Task: estimate the r2SCAN+SOC result for Sb substituting for Sn (site 1 of 2) in CdSn3Te4 [P4/mmm] (1 in 12) (remark: doubtful).
Answer: density of states within about 0.4 eV of the Fermi level 0.204 states/eV per atom

Q: What does SG4 give for Ti5NbC2N4 [P3m1, no. 156]?
A: The density of states within about 0.4 eV of the Fermi level is 0.345 states/eV per atom.

Q: What does LDA give for the neutral Te vacancy (V_Te) (next to 2 Ga and 4 In) in In4Ga3Te6Se [P-1, no. 2] (28 atoms per supercell)?
A: The density of states within about 0.4 eV of the Fermi level is 0.375 states/eV per atom.

Q: What does PBEsol give for a Ru atom occupying an Ir lattice site (Ru_Ir) (site 1 of 4) in Ti2Ir9Co [P4/mmm, no. 123] (1-in-36 replacement) (remark: not the ground state)?
A: The density of states within about 0.4 eV of the Fermi level is 0.862 states/eV per atom, the spin polarisation near the Fermi level is 1.24 %, the net spin moment of the cell is 7.48 μB and the largest spin moment on one atom is 1.361 μB.